Within optB88-vdW, a two-dimensional crystal of monoclinic aluminum chloride (C2/m) (1 layer thick) is found to have an energy of cleavage of 0.29 J/m^2.
A two-dimensional crystal of hexagonal BrMoP (P6_3mc) (4-layer-thick film) was studied in PBE+D3(BJ), where its energy of cleavage equals 1.11 J/m^2.
A sheet of Zn2PI (R3m) (1 layer) was studied in SevenNet-0+D3(BJ) (machine-learned potential), where its energy of cleavage equals 0.28 J/m^2.
A two-dimensional crystal of 1T-platinum diselenide (2-layer-thick film) was studied in r²SCAN+D3(BJ), where its energy of cleavage equals 0.45 J/m^2.
Within PBE+D3(BJ), a two-dimensional crystal of rhombohedral STaTe (R3m) (2-layer-thick film) is found to have an energy of cleavage of 0.64 J/m^2.
Within PBE+D3(BJ), a sheet of Sn3S4Se2 (C2/m) (2 layers) is found to have an energy of cleavage of 0.33 J/m^2.
A two-dimensional crystal of trigonal H2O6P2Zr (P-3m1) (1 layer thick) was studied in LDA, where its energy of cleavage equals 0.23 J/m^2.
A sheet of WMoSe4 (Pmmn) (1 layer) was studied in PET-MAD-S 1.6+D3(BJ) (machine-learned potential), where its energy of cleavage equals 0.45 J/m^2.
Within PBE+D3(BJ), a sheet of WReSe4 (Cm) (1 layer) is found to have an energy of cleavage of 0.58 J/m^2.
Within rev-vdW-DF2, a two-dimensional crystal of monoclinic FeMnP2S6 (C2) (2-layer-thick film) is found to have an energy of cleavage of 0.33 J/m^2.
A two-dimensional crystal of rhombohedral BeCSiTe (R3m) (1 layer thick) was studied in PBE+D3(BJ), where its energy of cleavage equals 0.64 J/m^2.
Within PBE+D3(BJ), a two-dimensional crystal of trigonal HfSe6TaZr (P312) (2-layer-thick film) is found to have an energy of cleavage of 0.52 J/m^2.
A two-dimensional crystal of trigonal SeTeW (P-3m1) (2-layer-thick film) was studied in LDA, where its energy of cleavage equals 0.24 J/m^2.
Within PET-MAD-S 1.6+D3(BJ) (machine-learned potential), a two-dimensional crystal of monoclinic MoSTe (Cm) (2-layer-thick film) is found to have an energy of cleavage of 0.43 J/m^2.
Within PBE+D3(BJ), a two-dimensional crystal of gamma-gallium selenide (4-layer-thick film) is found to have an energy of cleavage of 0.31 J/m^2.
A two-dimensional crystal of trigonal SSeZr (P3m1) (1 layer thick) was studied in PBE+D3(BJ), where its energy of cleavage equals 0.43 J/m^2.